Calculated properties

scalar-relativistic PBE0 predicts that a single gas-phase pair of neutral Mg and Te atoms (lowest electronic state found, head-on collision, vs. center-of-mass energy) (remark: not checked against measurements; the basis may hold a barely bound electron too tightly) has a distance of closest approach (at 3000 eV) of 0.3569 Å. scalar-relativistic CCSD(T) predicts that a single gas-phase pair of neutral N and Ni atoms (lowest electronic state found, head-on collision, vs. center-of-mass energy) (remark: not checked against measurements) has a distance of closest approach (at 1 eV) of 1.286 Å, a distance of closest approach (at 3 eV) of 1.220 Å, a distance of closest approach (at 10 eV) of 1.090 Å, a distance of closest approach (at 30 eV) of 0.919 Å, a distance of closest approach (at 100 eV) of 0.709 Å and a distance of closest approach (at 300 eV) of 0.538 Å. scalar-relativistic MP2 gives a single gas-phase pair of neutral Mg and Y atoms (lowest electronic state found, head-on collision, vs. center-of-mass energy) (remark: not checked against measurements; less sure, as one determinant describes the pair poorly) a distance of closest approach (at 1 eV) of 2.636 Å, a distance of closest approach (at 3 eV) of 2.140 Å and a distance of closest approach (at 10 eV) of 1.680 Å. scalar-relativistic r2SCAN predicts that an isolated pair of neutral H and Fe atoms (lowest electronic state found, head-on collision, by centre-of-mass energy) (remark: not checked against measurements) has a distance of closest approach (at 1 eV) of 1.049 Å, a distance of closest approach (at 3 eV) of 0.966 Å, a distance of closest approach (at 10 eV) of 0.806 Å, a distance of closest approach (at 30 eV) of 0.619 Å, a distance of closest approach (at 100 eV) of 0.4268 Å and a distance of closest approach (at 300 eV) of 0.2822 Å. scalar-relativistic CCSD(T) predicts that a single gas-phase pair of neutral Ne and Ru atoms (lowest electronic state found, head-on collision, vs. center-of-mass energy) (remark: not checked against measurements) has a distance of closest approach (at 1000 eV) of 0.479 Å and a distance of closest approach (at 3000 eV) of 0.3134 Å. scalar-relativistic ωB97M-V predicts that an isolated pair of neutral S and Se atoms (lowest electronic state found, head-on collision, by centre-of-mass energy) (remark: not checked against measurements) has a distance of closest approach (at 1000 eV) of 0.514 Å and a distance of closest approach (at 3000 eV) of 0.3392 Å. scalar-relativistic MP2 gives a single gas-phase pair of neutral Kr and Sb atoms (lowest electronic state found, head-on collision, vs. center-of-mass energy) (remark: not checked against measurements) a distance of closest approach (at 1000 eV) of 0.686 Å and a distance of closest approach (at 3000 eV) of 0.4812 Å. scalar-relativistic ωB97M-V predicts that a single gas-phase pair of neutral O and Ir atoms (lowest electronic state found, head-on collision, vs. center-of-mass energy) (remark: not checked against measurements; lacks spin-orbit coupling, which matters here) has a distance of closest approach (at 1 eV) of 1.335 Å, a distance of closest approach (at 3 eV) of 1.298 Å, a distance of closest approach (at 10 eV) of 1.207 Å, a distance of closest approach (at 30 eV) of 1.069 Å and a distance of closest approach (at 100 eV) of 0.871 Å. scalar-relativistic MP2 predicts that a single gas-phase pair of neutral Zn and Os atoms (lowest electronic state found, head-on collision, vs. center-of-mass energy) (remark: not checked against measurements; lacks spin-orbit coupling, which matters here) has a distance of closest approach (at 1 eV) of 2.006 Å, a distance of closest approach (at 3 eV) of 1.853 Å, a distance of closest approach (at 10 eV) of 1.619 Å, a distance of closest approach (at 30 eV) of 1.374 Å and a distance of closest approach (at 100 eV) of 1.106 Å. scalar-relativistic CCSD(T) predicts that a single gas-phase pair of neutral F and Na atoms (lowest electronic state found, head-on collision, vs. center-of-mass energy) (remark: not checked against measurements) has a distance of closest approach (at 1000 eV) of 0.3061 Å and a distance of closest approach (at 3000 eV) of 0.1751 Å. scalar-relativistic ωB97M-V gives an isolated neutral Cs–Cs atom pair (lowest electronic state found, head-on collision, vs. center-of-mass energy) (remark: not checked against measurements) a distance of closest approach (at 1 eV) of 2.911 Å, a distance of closest approach (at 3 eV) of 2.563 Å, a distance of closest approach (at 10 eV) of 2.165 Å, a distance of closest approach (at 30 eV) of 1.799 Å, a distance of closest approach (at 100 eV) of 1.396 Å and a distance of closest approach (at 300 eV) of 1.052 Å. scalar-relativistic Hartree-Fock gives a single gas-phase pair of neutral Ne and Ca atoms (lowest electronic state found, head-on collision, vs. center-of-mass energy) (remark: not checked against measurements) a distance of closest approach (at 1 eV) of 2.079 Å, a distance of closest approach (at 3 eV) of 1.737 Å, a distance of closest approach (at 10 eV) of 1.434 Å, a distance of closest approach (at 30 eV) of 1.151 Å, a distance of closest approach (at 100 eV) of 0.820 Å and a distance of closest approach (at 300 eV) of 0.595 Å. scalar-relativistic LDA predicts that a single gas-phase pair of neutral H and K atoms (lowest electronic state found, head-on collision, vs. center-of-mass energy) (remark: not checked against measurements) has a distance of closest approach (at 1 eV) of 1.361 Å, a distance of closest approach (at 3 eV) of 1.210 Å, a distance of closest approach (at 10 eV) of 0.936 Å, a distance of closest approach (at 30 eV) of 0.670 Å, a distance of closest approach (at 100 eV) of 0.4412 Å and a distance of closest approach (at 300 eV) of 0.2653 Å. scalar-relativistic r2SCAN gives a single gas-phase pair of neutral O and Te atoms (lowest electronic state found, head-on collision, vs. center-of-mass energy) (remark: not checked against measurements) a distance of closest approach (at 1 eV) of 1.443 Å, a distance of closest approach (at 3 eV) of 1.399 Å, a distance of closest approach (at 10 eV) of 1.297 Å, a distance of closest approach (at 30 eV) of 1.146 Å, a distance of closest approach (at 100 eV) of 0.925 Å and a distance of closest approach (at 300 eV) of 0.688 Å. scalar-relativistic CCSD(T) predicts that a single gas-phase pair of neutral Cu and Ga atoms (lowest electronic state found, head-on collision, vs. center-of-mass energy) (remark: not checked against measurements) has a distance of closest approach (at 1 eV) of 1.724 Å, a distance of closest approach (at 3 eV) of 1.628 Å, a distance of closest approach (at 10 eV) of 1.447 Å and a distance of closest approach (at 30 eV) of 1.235 Å. scalar-relativistic PBE0 predicts that a single gas-phase pair of neutral Ar and Cu atoms (lowest electronic state found, head-on collision, vs. center-of-mass energy) (remark: not checked against measurements) has a distance of closest approach (at 1 eV) of 1.975 Å, a distance of closest approach (at 3 eV) of 1.707 Å, a distance of closest approach (at 10 eV) of 1.440 Å, a distance of closest approach (at 30 eV) of 1.195 Å, a distance of closest approach (at 100 eV) of 0.918 Å and a distance of closest approach (at 300 eV) of 0.700 Å. scalar-relativistic PBE0 gives a single gas-phase pair of neutral V and Pb atoms (lowest electronic state found, head-on collision, vs. center-of-mass energy) (remark: not checked against measurements; lacks spin-orbit coupling, which matters here) a distance of closest approach (at 1 eV) of 2.083 Å, a distance of closest approach (at 3 eV) of 1.940 Å, a distance of closest approach (at 10 eV) of 1.714 Å, a distance of closest approach (at 30 eV) of 1.456 Å and a distance of closest approach (at 100 eV) of 1.160 Å. scalar-relativistic ωB97M-V gives an isolated pair of neutral He and Mg atoms (lowest electronic state found, head-on collision, by centre-of-mass energy) (remark: not checked against measurements) a distance of closest approach (at 1 eV) of 1.831 Å, a distance of closest approach (at 3 eV) of 1.369 Å, a distance of closest approach (at 10 eV) of 1.024 Å, a distance of closest approach (at 30 eV) of 0.768 Å, a distance of closest approach (at 100 eV) of 0.4964 Å and a distance of closest approach (at 300 eV) of 0.2866 Å. scalar-relativistic LDA gives a single gas-phase pair of neutral K and Pt atoms (lowest electronic state found, head-on collision, vs. center-of-mass energy) (remark: not checked against measurements; lacks spin-orbit coupling, which matters here) a distance of closest approach (at 1 eV) of 1.746 Å, a distance of closest approach (at 3 eV) of 1.669 Å, a distance of closest approach (at 10 eV) of 1.517 Å, a distance of closest approach (at 30 eV) of 1.322 Å and a distance of closest approach (at 100 eV) of 1.073 Å. scalar-relativistic CCSD(T) predicts that a single gas-phase pair of neutral F and Cl atoms (lowest electronic state found, head-on collision, vs. center-of-mass energy) (remark: not checked against measurements) has a distance of closest approach (at 1000 eV) of 0.3509 Å and a distance of closest approach (at 3000 eV) of 0.2155 Å. scalar-relativistic MP2 predicts that a single gas-phase pair of neutral C and Na atoms (lowest electronic state found, head-on collision, vs. center-of-mass energy) (remark: not checked against measurements) has a distance of closest approach (at 1000 eV) of 0.2581 Å and a distance of closest approach (at 3000 eV) of 0.1402 Å. scalar-relativistic PBE0 predicts that a single gas-phase pair of neutral Na and Sr atoms (lowest electronic state found, head-on collision, vs. center-of-mass energy) (remark: not checked against measurements) has a distance of closest approach (at 1000 eV) of 0.4772 Å and a distance of closest approach (at 3000 eV) of 0.3111 Å. scalar-relativistic ωB97M-V predicts that a single gas-phase pair of neutral Sb and Pt atoms (lowest electronic state found, head-on collision, vs. center-of-mass energy) (remark: not checked against measurements; lacks spin-orbit coupling, which matters here) has a distance of closest approach (at 1 eV) of 1.920 Å, a distance of closest approach (at 3 eV) of 1.854 Å, a distance of closest approach (at 10 eV) of 1.711 Å, a distance of closest approach (at 30 eV) of 1.520 Å and a distance of closest approach (at 100 eV) of 1.265 Å. scalar-relativistic PBE0 gives a single gas-phase pair of neutral N and Re atoms (lowest electronic state found, head-on collision, vs. center-of-mass energy) (remark: not checked against measurements; lacks spin-orbit coupling, which matters here) a distance of closest approach (at 1 eV) of 1.304 Å, a distance of closest approach (at 3 eV) of 1.269 Å, a distance of closest approach (at 10 eV) of 1.182 Å, a distance of closest approach (at 30 eV) of 1.044 Å and a distance of closest approach (at 100 eV) of 0.850 Å.